Calculated properties

compound, system, functional, remark, result
clean Pt(111), "reaction RuCpEt(CO)2 → Ru(C5H5)(CO)2* + Et* (RuCpEt(CO)2 = dicarbonyl(cyclopentadienyl)(ethyl)ruthenium), lateral cell area: 1.07 nm²", r2SCAN+rVV10, its electronic state is in doubt, d_TS(Ru–C) of the bond cleaved in the reaction 2.44 Å; lower bound on ν_imag of the transition state 384 cm-1
bare Mo(110), "reaction Ru(EtCp)(dmpd) → Ru(dmpd)* + EtCp* (Ru(EtCp)(dmpd) = (2,4-dimethylpentadienyl)(ethylcyclopentadienyl)ruthenium), 1.12 nm² cell", r2SCAN+rVV10, -, smallest of the 5 scissile ruthenium–carbon bond distances at the transition state 2.24 Å; longest ruthenium–carbon distance in the transition state among the 5 such bonds broken in the reaction 3.85 Å; lower bound on ν_imag of the transition state 32 cm-1